First-principles data

We ran HSE06 on r2SCAN geometries on a Ga atom (bonded to 6 O; 2.51 Å from the defect) at interstitial H (charge +1; as a hydroxyl; nearest metals Ga at 2.4 Å, Ga at 2.5 Å, In at 2.7 Å, Ga at 2.9 Å and Ga at 3.0 Å) in amorphous In-Ga-Zn-O (In:Ga:Zn = 2:3:1) (remark: such values missed their lab check; a learned potential made the glass) and found that its ⁷¹Ga quadrupolar coupling constant C_Q is -6.3 MHz.